Calculations on Na3PO3S (space group R3c, #161) with r2SCAN, static, by perturbation theory yield a static powder SHG coefficient of 1.43 pm/V and a static SHG d_max (parallel polarizations) of 1.60 pm/V.
With r²SCAN, we obtain for ICl2F (space group P6122) a Cl EFG V_zz of 33.84 10²¹ V/m², a chlorine quadrupole asymmetry parameter of 0.22, a pure quadrupole resonance frequency of ³⁵Cl of 33.69 MHz and a ³⁵Cl NQCC of 66.86 MHz.
With r²SCAN, we obtain for the potassium lutetium zinc germanide KLuZn2Ge2 (space group P-6m2, #187) a V/N of 23.3 Å3/atom.
With PBE, we obtain for intermetallic Th6Pd5Au3 (space group R3, #146) a V/N of 23.7 Å3/atom.